Calculated properties

Calculations on Cu2HgSnSeS3 (Cm) with r²SCAN yield a mean on site force constant (Cu) of 56 N/m, a mean on site force constant (Hg) of 65 N/m, a mean on site force constant (Sn) of 189 N/m, a mean on site force constant (Se) of 124 N/m and a mean on site force constant (S) of 129 N/m.